Calculated properties

compound; space group; case; functional; remark; result
the gas-phase dissociative electron attachment e⁻ + ZrMeF2 → ZrMeF⁻ + F; -; -; CCSD(T)//ωB97X-D3(BJ); not checked against measurements; thermochemical onset at 0 K 6.00 eV
intermediate complex in the ligand exchange AlF3 + AlCl3 → AlClF2 + AlCl2F in the gas phase; -; total spin 0, having both the existing and the new bonds; PW6B95-D3(BJ)//ωB97X-D3(BJ); not checked against measurements; enthalpy at 298 K with respect to the infinitely separated reactants -171.3 kJ mol⁻¹
an isolated pair of neutral Te and Hg atoms; -; lowest electronic state found, the interaction energy over the bare nuclei's repulsion; scalar-relativistic r2SCAN; not checked against measurements; screening function of the repulsive pair potential at 2.6 Å -1.14e-05
amorphous TiO2 surface bearing 4.1 OH groups per nm²; -; reaction O-H* + Ru(C6H6)(chd) → O-Ru(C6H6)(chd·H)* (Ru(C6H6)(chd) = (benzene)(1,3-cyclohexadiene)ruthenium), simulation cell cross-section 1.46 nm²; r2SCAN+rVV10; "not checked against measurements; one patch of a glass that a learned potential made"; adsorbed-product state energy with respect to the isolated reactants -1.48 eV
acetone adsorbed on bare Cu(111); -; intact molecule, surface coverage 1.14 nm^-2; rev-vdW-DF2; -; min. d(O–Cu), adsorbate O to surface Cu 2.11 angstrom
an extra Mo atom in amorphous Zn2SiO4; -; mean over cells' lowest sites; DFT (r2SCAN); "not checked against measurements; a learned potential made the glass; charge or spin leaves the guest in some cells; an electronic state is unsure"; charge-state transition level (+/0) referenced to the VBM 2.60 eV
α-Al2O3; R-3c; V on Al's site, charge -1, 3 unpaired electrons, no free-carrier scattering, 1e20 defects/cm³; PBEsol (partly with r2SCAN force constants) + T-matrix and Boltzmann transport; "the same calculation in r2SCAN missed its lab check on dopants that give free carriers; the defect's scattering is probably a little low; leaves out scattering by the defect's spin or reorientation"; "avg. phonon-defect scattering rate (ΔIFC only, f = 2 THz) 0.22 ns⁻¹; avg. phonon-defect scattering rate (ΔIFC only, f = 3 THz) 1.2 ns⁻¹; avg. phonon-defect scattering rate (ΔIFC only, f = 4 THz) 4.0 ns⁻¹; avg. phonon-defect scattering rate (ΔIFC only, f = 6 THz) 27 ns⁻¹; avg. phonon-defect scattering rate (ΔIFC only, f = 8 THz) 44 ns⁻¹; avg. phonon-defect scattering rate (ΔIFC only, f = 12 THz) 95 ns⁻¹"
adsorbed CH3CNCH on Ir(111); -; -; optB88-vdW//rev-vdW-DF2; the same calculation in rev-vdW-DF2 missed its lab check; formation energy relative to CH4(g), NH3(g) and H2(g) 3.06 eV